With harmonic transition-state theory on rev-vdW-DF2, we obtain for the reaction Mo((CH3)3CN)2(N(CH3)2)2* → Mo((CH3)3CN)2(N(CH3)2)* + N(CH3)2* on Mo(110) precovered with 9.1 NH per nm² (surface cell area 1.75 nm²) (remark: this method missed its lab check on clean surfaces' barriers; it may split as it lands; the layer rearranges into a higher form than its reference, and a lower one may exist; may be too fast, as any rise to the separated fragments isn't counted) a log10 of the forward rate constant in s⁻¹ (200 °C) of -2.5, a log10 of the forward rate constant in s⁻¹ (300 °C) of -1.0 and a log10 of the forward rate constant in s⁻¹ (400 °C) of 0.1.

With DD-r2SCAN, we obtain for a Tc-for-Al substitution (Tc_Al) in wurtzite aluminum nitride (ground-state structure at each charge state q) (remark: not checked against measurements) a lowest principal value of the elastic dipole (positive if it expands the crystal) (charge +2, Fermi level at the valence band top) of 1.1 eV, a middle principal value of the elastic dipole (positive if it expands the crystal) (charge +2, Fermi level at the valence band top) of 1.1 eV and a highest principal value of the elastic dipole (positive if it expands the crystal) (charge +2, Fermi level at the valence band top) of 14.6 eV.

Calculations on interstitial Al (Al_i) in Al3Y [P6_3/mmc] with RPBE + defect scattering theory (remark: not checked against measurements; another form has nearly the same energy) yield a residual resistivity in the dilute limit (averaged over directions) of 21.0 μΩ cm per at.%.

With CCSD(T)//ωB97X-D3(BJ), we obtain for the gas-phase bond fission of OsO2F2 yielding OsOF2 + O (remark: not checked against measurements; some of this molecule's thresholds have a large triples correction) a bond dissociation energy at 0 K of 4.68 eV.

With r2SCAN ΔSCF on r2SCAN+rVV10 geometries, we obtain for an N atom (bonded to 2 C and Si, and to Si of the surface) of intact adsorbed SiH3(NiPr2) on dehydrated amorphous SiO2 surface exposing strained silicon atoms and bearing 1.4 free OH groups per square nanometer (θ = 0.69 nm⁻²) (remark: its lab check passed, but had no case like this; one small patch, and a learned potential made the glass; the surface is metastable, as it has a lower form; at best metastable, as a reacted form is lower) a core-level N 1s binding energy (from the vacuum level of the adsorbate-free surface, calibrated to one measured line) of 405.68 eV.

With ωB97X-D3(BJ), we obtain for the gas-phase abstraction Ga(C2H5)3 + OH → Ga(CH3CH)(C2H5)2 + H2O a C-H distance (reacting bond in the first reactant) of 1.11 Å, a C-H Mayer bond order (reacting bond in the first reactant) of 0.92, a Hirshfeld charge on the Ga in the first reactant of 0.50 e and a Hirshfeld charge on the C at the reaction site in the first reactant of -0.23 e.

With r2SCAN ΔSCF on r2SCAN+rVV10 geometries, we obtain for a Cl atom (in BCl2; bonded to B, and to Ru of the surface; one of 2 alike) of the adsorbed product of the step BCl3 → BCl2* + Cl* on bare Ru(0001) (coverage 0.99 per nm²) (remark: not checked against measurements; the product may have lower forms) a core-level Cl 2p3/2 binding-energy shift (relative to Cl bonded to B in gaseous BCl3, after adding the adsorbate-free surface's work function) of -2.69 eV, an initial-state part of the Cl 2p3/2 shift (relative to Cl bonded to B in gaseous BCl3, after adding the adsorbate-free surface's work function) of 0.57 eV and a final-state (screening) part of the Cl 2p3/2 shift (relative to Cl bonded to B in gaseous BCl3, after adding the adsorbate-free surface's work function) of -3.26 eV.

With RPBE//r2SCAN+rVV10, we obtain for the reaction O-H* + GaCl3 → O-GaCl2* + HCl (first ligand exchange) on hydroxylated wurtzite ZnO(0001), with 5.6 bridging OH per nm² (1.08 nm² cell) (remark: r2SCAN+rVV10 missed its lab check on barriers; the polar slab has an unscreened field; the saddle may be that of another motion) an activation barrier (from an intermediate) of 1.79 eV, a transition-state energy (relative to the separated reactants) of -0.58 eV, a reverse barrier (from an intermediate) of 1.05 eV and an overall barrier (largest rise from any state to a later one, desorption included) of 1.79 eV.

With r2SCAN with half a core hole, we obtain for an O atom (neighbours Zn at 1.90 Å (which has 4 O), Zn at 1.90 Å (4 O), In at 2.10 Å (5 O)) in amorphous In-Ga-Zn oxide (In:Ga:Zn = 1:1:4) (defect-free, quenched sample 1, 1 eV broadening, energy scale calibrated to ZnO's measured peak) (remark: such values missed their lab check; a learned potential made the glass) an onset of the O K-edge absorption (where the cross-section reaches 0.25 Mb) of 531.46 eV, a centroid of the O K-edge absorption (over 528 to 548 eV) of 538.70 eV, a peak energy of the O K-edge absorption (1st of 5 peaks) of 532.7 eV, a peak energy of the O K-edge absorption (2nd of 5 peaks) of 534.3 eV, a peak energy of the O K-edge absorption (3rd of 5 peaks) of 535.9 eV and a peak energy of the O K-edge absorption (4th of 5 peaks) of 540.0 eV.

With HSE, we obtain for the N_O defect in a-In-Ga-Zn-O with a cation ratio of In:Ga:Zn = 3:1:1 (O site with d(O–Ga) = 2.00 Å and d(O–In) = 2.19, 2.32, 2.34 Å in the defect-free cell) (remark: a learned potential made the glass; not checked against measurements, and a related check on crystals missed; the RPA puts such levels lower in energy; one site in one model) a transition level below conduction band (+1/-1) of 0.78 eV.

Calculations on the gas-phase dissociative ionization e⁻ + IrO2F → IrO2⁺ + F + 2 e⁻ with CCSD(T)//ωB97X-D3(BJ) (remark: not checked against measurements; some of this molecule's thresholds have a large triples correction) yield a thermochemical threshold energy at 0 K of 14.41 eV.

Calculations on an O atom (bonded to 1 In and 2 Ga; to 2 Ga without the defect; 3.91 Å from the defect) at an O vacancy (charge +2; the missing O was bonded to 4 In; nearest metals In at 2.4 Å, In at 2.6 Å, In at 2.6 Å, In at 2.7 Å and Ga at 3.8 Å) in a-InGaZnO (In:Ga:Zn = 3:2:1) with r²SCAN (remark: not checked against measurements; a learned potential made the glass; without the cell's charged background, about 0.2 eV higher per unit of positive charge; with the core hole its sign may differ) yield an initial-state O 1s binding-energy shift (relative to its element's mean in the defect-free film) of -0.20 eV and an initial-state O 1s binding-energy shift (relative to the same atom without the defect) of -0.19 eV.

Calculations on a Ta-for-Si substitution (Ta_Si) in zinc-blende Si0.5Ge0.5 (ordered phase of the alloy, minimum-energy defect configuration at each q) with DD-r2SCAN (remark: not checked against measurements) yield a relaxation volume (charge 0) of 10.9 Å³, a slope of the formation energy with tensile biaxial strain in the (001) plane (charge 0, minimum over orientations) of -91 meV/%, a slope of the formation energy with tensile biaxial strain in the (001) plane (charge 0, maximum over orientations) of -48 meV/%, a slope of the formation energy with tensile strain under uniaxial stress along [110] (charge 0, minimum over orientations) of -44 meV/% and a slope of the formation energy with tensile strain under uniaxial stress along [110] (charge 0, maximum over orientations) of -23 meV/%.

With r2SCAN with HSE06 band edges, we obtain for interstitial B in CaF2 [Fm-3m] (remark: a lower state may be missing) a zero phonon line (hole capture at charge +1) of 5.22 eV, a relaxation energy (hole capture at charge +1) of 2.95 eV, a mean phonon energy (hole capture at charge +1) of 55 meV, a lower bound on the Huang Rhys factor (hole capture at charge +1) of 53.8, a classical barrier to nonradiative capture (hole capture at charge +1) of 0.44 eV and an emission width at 300 K (hole capture at charge +1) of 1.07 eV.

Calculations on a Zn atom (neighbours O at 1.93, 1.96, 1.96 and 2.01 Å; nearest metal In at 2.98 Å; 2.66 Å from the defect) at interstitial H (charge 0; as H on metal; nearest metals In at 2.4 Å, Zn at 2.7 Å, Zn at 2.8 Å, Zn at 3.0 Å and In at 3.1 Å) in amorphous In-Ga-Zn oxide (In:Ga:Zn = 3:1:2) with r²SCAN (remark: a learned potential made the glass; the structure isn't a minimum in HSE06; this form is never the stable one in HSE06) yield a net s spin on the atom (in its PAW sphere) of -0.002 electrons, a net p spin on the atom (in its PAW sphere) of -0.002 electrons and a net d spin on the atom (in its PAW sphere) of 0.003 electrons.

With r2SCAN+rVV10, we obtain for Sn(NMe2)4 adsorbed on bare TiN(100) (molecularly adsorbed at 0.86 per nm²) (remark: this method missed its lab check; at best metastable, as a reacted form is lower in r2SCAN+rVV10) an adsorption energy (negative if bound) of -1.44 eV.